First-principles data

1. intermetallic Fe₄Zn₃, (001)-oriented slab, thickness ≈ 10 Å, indexed as {100} in the underlying cubic cell: r2SCAN mean density of states in a window of roughly ±0.2 eV centred on EF 0.707 states/eV per atom, near-EF spin polarization -46.80 %, largest single-site spin moment (m_max) 2.745 μ_B